Task: estimate the LDA result for WCoPt (Imm2, No. 44) (+2% strain along the [010] axis, no transverse cell relaxation).
Answer: density of states within about 0.2 eV of the Fermi level 0.806 states/eV per atom, mean Fermi velocity 3.970 10⁵ m/s, energy relative to the unstrained cell 6.971 meV/atom and uniaxial stress, positive in tension 8.421 GPa

Task: estimate the r2SCAN result for LaFeIrSi2 (I-4m2, No. 119).
Answer: density of states within about 0.2 eV of the Fermi level 0.494 states/eV per atom

Q: What does PBEsol give for MgScTi (P4/nmm, No. 129)?
A: The density of states within about 0.2 eV of the Fermi level is 1.205 states/eV per atom, the shear modulus (Hill average) is 32.99 GPa, the Young's modulus (Hill average) is 83.89 GPa, the elastic constant C11 is 119.6 GPa, the elastic constant C12 is 11.75 GPa and the elastic constant C13 is 50.29 GPa.

Q: What does r²SCAN-L give for WVS3Se (P3m1, No. 156) ((0001) plane strained biaxially by +0.5%)?
A: The density of states within about 0.2 eV of the Fermi level is 0.261 states/eV per atom, the spin polarisation near the Fermi level is -72.02 % and the largest spin moment on one atom is 0.913 μB.

Task: estimate the r²SCAN+rVV10 result for AuSn2 (R-3m, No. 166).
Answer: density of states within about 0.2 eV of the Fermi level 0.373 states/eV per atom, mean Fermi velocity 10.55 10⁵ m/s, Drude plasma energy (mean over directions) 7.416 eV, Drude plasma energy (in the basal plane) 7.913 eV, Drude plasma energy (along c) 6.304 eV and resistivity times mean free path, ρλ (mean over directions) 11.19 10⁻¹⁶ Ω m²

Q: What does PBEsol give for ordered IrGa0.75Al0.25 (P4/mmm, No. 123)?
A: The density of states within about 0.2 eV of the Fermi level is 0.355 states/eV per atom.

Task: estimate the HISS result for alpha′-Ag3In (Pm-3m) (+2.25% shear strain between [001] and [110]).
Answer: density of states within about 0.2 eV of the Fermi level 0.233 states/eV per atom, mean Fermi velocity 14.87 10⁵ m/s and shear stress 1.254 GPa

Q: What does vdW-DF2 give for Mo2NiRh (Pmm2, No. 25)?
A: The density of states within about 0.2 eV of the Fermi level is 0.781 states/eV per atom and the mean Fermi velocity is 4.025 10⁵ m/s.

Task: estimate the HSE06+D3(BJ) result for WSn2S5Te (P3m1).
Answer: density of states within about 0.2 eV of the Fermi level 0.130 states/eV per atom

Task: estimate the AM05 result for CaCdSi (P4/nmm, No. 129) (in the unit cell of CaMgSi).
Answer: density of states within about 0.2 eV of the Fermi level 0.221 states/eV per atom

Q: What does r2SCAN give for Pd5CdP (P4/mmm, No. 123) (in the unit cell of Pd5GaP)?
A: The density of states within about 0.2 eV of the Fermi level is 0.310 states/eV per atom.

Q: What does PBEsol give for MgNi2In (P4/mmm, No. 123)?
A: The density of states within about 0.2 eV of the Fermi level is 0.593 states/eV per atom, the mean Fermi velocity is 4.931 10⁵ m/s, the shear modulus (Hill average) is 43.20 GPa, the Young's modulus (Hill average) is 115.8 GPa, the elastic constant C11 is 202.9 GPa and the elastic constant C12 is 44.15 GPa.

Task: estimate the MS1 result for Hf2Co (P-3m1, No. 164).
Answer: density of states within about 0.2 eV of the Fermi level 0.948 states/eV per atom

Q: What does PBEsol give for IrRh2Pt (I4/mmm, No. 139)?
A: The density of states within about 0.2 eV of the Fermi level is 1.159 states/eV per atom, the mean Fermi velocity is 4.550 10⁵ m/s, the shear modulus (Hill average) is 175.8 GPa, the Young's modulus (Hill average) is 445.5 GPa, the elastic constant C11 is 500.2 GPa and the elastic constant C12 is 233.7 GPa.

Task: estimate the HSE06 result for Ir2CuZn (P4mm, No. 99) (-0.75% [100] uniaxial strain).
Answer: density of states within about 0.2 eV of the Fermi level 0.452 states/eV per atom, mean Fermi velocity 5.059 10⁵ m/s, energy relative to the unstrained cell 0.735 meV/atom and uniaxial stress, positive in tension -2.400 GPa

Q: What does LDA give for LiScCu4 (F-43m, No. 216)?
A: The density of states within about 0.2 eV of the Fermi level is 0.667 states/eV per atom.

Q: What does optB88-vdW give for SnCSi (P3m1, No. 156)?
A: The density of states within about 0.2 eV of the Fermi level is 0.369 states/eV per atom.

Q: What does OFR2 give for Pb2CaAsBr2Cl (P4/mmm)?
A: The density of states within about 0.2 eV of the Fermi level is 0.116 states/eV per atom.

Q: What does SOGGA11 give for Fe5Pb (P-3m1, No. 164)?
A: The density of states within about 0.2 eV of the Fermi level is 0.760 states/eV per atom, the spin polarisation near the Fermi level is -27.66 % and the largest spin moment on one atom is 2.533 μB.

Q: What does LDA give for TiAuZn4 (P6/mmm, No. 191) (in the unit cell of ZrAuZn4)?
A: The density of states within about 0.2 eV of the Fermi level is 0.513 states/eV per atom.

Q: What does LDA give for ruthenium dioxide (P4_2/mnm, No. 136) ((110) plane strained biaxially by +3%)?
A: The density of states within about 0.2 eV of the Fermi level is 0.625 states/eV per atom, the energy relative to the unstrained cell is 38.72 meV/atom and the mean in-plane stress, positive in tension is 19.65 GPa.

Q: What does PBEsol give for Pd7Co (Fm-3m, No. 225)?
A: The density of states within about 0.2 eV of the Fermi level is 1.606 states/eV per atom, the spin polarisation near the Fermi level is -48.50 %, the shear modulus (Hill average) is 71.67 GPa, the Young's modulus (Hill average) is 192.5 GPa, the elastic constant C11 is 261.2 GPa and the elastic constant C12 is 175.5 GPa.

Q: What does LAK give for Nb2TiAu2 (I4/mmm, No. 139)?
A: The density of states within about 0.2 eV of the Fermi level is 0.930 states/eV per atom.

Task: estimate the AM05 result for AgF2 (P21/c) (+1% biaxial strain in the (001) plane, other dimensions held).
Answer: density of states within about 0.2 eV of the Fermi level 0.435 states/eV per atom

Q: What does SCAN give for Si3C (P3m1)?
A: The density of states within about 0.2 eV of the Fermi level is 0.176 states/eV per atom and the mean Fermi velocity is 4.687 10⁵ m/s.

Task: estimate the r2SCAN result for TaWN2 (Pmc2_1, No. 26).
Answer: density of states within about 0.2 eV of the Fermi level 0.562 states/eV per atom

Q: What does r2SCAN give for SrSn5 (P6/mmm)?
A: The density of states within about 0.2 eV of the Fermi level is 0.459 states/eV per atom, the Drude plasma energy (mean over directions) is 6.826 eV, the Drude plasma energy (in the basal plane) is 7.698 eV, the Drude plasma energy (along c) is 4.611 eV, the resistivity times mean free path, ρλ (mean over directions) is 12.28 10⁻¹⁶ Ω m² and the resistivity times mean free path, ρλ (in the basal plane) is 9.966 10⁻¹⁶ Ω m².

Q: What does MS-B86bl give for BaCuZnIn (R3m, No. 160) (in the unit cell of BaPtZnIn)?
A: The density of states within about 0.2 eV of the Fermi level is 0.694 states/eV per atom and the mean Fermi velocity is 4.106 10⁵ m/s.

Task: estimate the HSE06 result for YNi3Au2 (P6/mmm, No. 191) (in the unit cell of YNi3Cu2).
Answer: density of states within about 0.2 eV of the Fermi level 0.296 states/eV per atom, spin polarisation near the Fermi level 13.60 % and largest spin moment on one atom 0.705 μB

Q: What does LDA give for MnAlO3 (R-3) (remark: not the ground state)?
A: The density of states within about 0.2 eV of the Fermi level is 0.690 states/eV per atom, the spin polarisation near the Fermi level is 74.85 % and the largest spin moment on one atom is 3.603 μB.

When unstrained Ni3Co (Fm-3m) is measured, the ordered moment is 1.9 μB (for Co, neutron diffraction).
Q: What does r2SCAN give for L12 Ni3Co (Pm-3m, No. 221) ((001) plane strained biaxially by +2.4%) (remark: doubtful: the cells may be in different spin or electronic states, so their differences needn't come from the stated change)?
A: The density of states within about 0.2 eV of the Fermi level is 1.097 states/eV per atom, the mean Fermi velocity is 2.850 10⁵ m/s, the spin polarisation near the Fermi level is -75.30 %, the largest spin moment on one atom is 2.058 μB, the energy relative to the unstrained cell is 1.340 meV/atom and the mean in-plane stress, positive in tension is 2.007 GPa.

Task: estimate the BEEF-vdW result for Ti2MoIr (Fm-3m, No. 225).
Answer: density of states within about 0.2 eV of the Fermi level 0.857 states/eV per atom and mean Fermi velocity 3.806 10⁵ m/s